Q: What does r²SCAN on HSE06 geometries give for Os replacing Zr in m-ZrO$_{2}$ (charge +1, spin 3/2, about C1 symmetry, nucleus: Zr with 7 O at 2.04 to 2.25 Å, 3.22 Å from the atom with the most spin) (remark: hardly checked against measurements for such a metal; the isotropic part is numerically unsure by about 3 MHz; the isotropic part lacks core polarization; in a test radical the isotropic part was over 25% off the all-electron value)?
A: The isotropic component of the ⁹¹Zr hyperfine tensor is -6.90 MHz.